Simulation summary

With DFT-PBEsol, we obtain for TiSi5C6 (P3m1) an average electron effective mass of 0.51 m₀.
With DFT (LDA), we obtain for Mg4AsPN6 (Cm) an average electron effective mass of 0.34 m₀.
With hybrid DFT (HSE06), we obtain for SnSi5C6 (P31m) an average electron effective mass of 0.37 m₀.
Calculations on MgAgGaSe3 (Cm) with rMS-RPBEl yield an average electron effective mass of 0.13 m₀.
Calculations on Ba2Ga4Se3STe4 (Pm) with DFT-PBEsol yield an average electron effective mass of 0.33 m₀.
With DFT (r2SCAN), we obtain for Sr2MgB2S6 (C2/m) an average electron effective mass of 0.82 m₀.
Calculations on FrRb2Ag3Bi2 (R-3m) with MS0 (remark: doubtful) yield an average electron effective mass of 0.18 m₀.
With SCAN+rVV10, we obtain for Al3GaSe2S2 (Pm) an average electron effective mass of 0.45 m₀.
Calculations on GaAl3AsSb3 (R3m) with r2SCAN+D4+SOC yield an average electron effective mass of 0.09 m₀.
Calculations on Y2In2AlN5 (R-3m) with r2SCAN+rVV10 yield an average electron effective mass of 0.42 m₀.
Calculations on CsLiO (P4/nmm) with TPSS (remark: doubtful: it relaxed to a cell whose proportions differ from the given one's by over 8%) yield an average electron effective mass of 0.53 m₀.
Calculations on CaAl2O4 (P6322) with DFT (r2SCAN) yield an average electron effective mass of 0.46 m₀.